crystal & system & functional & remark & total electron-impact ionization cross section at 12 eV [Å²] & total electron-impact ionization cross section at 15 eV [Å²] & total electron-impact ionization cross section at 20 eV [Å²] & total electron-impact ionization cross section at 30 eV [Å²] & total electron-impact ionization cross section at 50 eV [Å²] & total electron-impact ionization cross section at 70 eV [Å²] \\
\hline
gaseous RhOF & name: fluorooxorhodium & binary-encounter-Bethe (BEB) theory on Hartree-Fock orbitals with an ωB97M-V threshold & not checked against measurements; Hartree-Fock's electronic state may differ from DFT's & 0.0996 & 0.525 & 1.82 & 3.96 & 6.02 & 6.78 \\
gaseous SnCl3(dmae) & name: trichloro(2-dimethylaminoethoxo)tin & binary-encounter-Bethe (BEB) theory on Hartree-Fock orbitals with an ωB97M-V threshold & not checked against measurements & 0.291 & 2.51 & 7.86 & 16.1 & 23.3 & 25.0 \\